{"compound": "SiO₂/Si₀.₇₅Ge₀.₂₅(001) strained to Si", "system": "Si dangling bond (backed by two Si and one Ge, a model of the Pb1 centre) with added O near the interface, d_int = 1.0 Å (in Si₀.₇₅Ge₀.₂₅, from interface #1)", "method": "HISS", "remark": "one site in one model; the site was built around H, so may be tight; a lower structure may be missing; the passivant also bonds to other atoms; its rebonding leaves an atom further out short of a bond; its depth differs with its charge; not checked against measurements", "passivation reaction energy relative to O₂ molecules, with the Fermi level at Si₀.₇₅Ge₀.₂₅ midgap (negative if exothermic) [eV]": -4.49, "passivation reaction energy (negative if exothermic) from H2O, releasing H2 (Fermi level at mid-gap of Si0.75Ge0.25) [eV]": -1.74}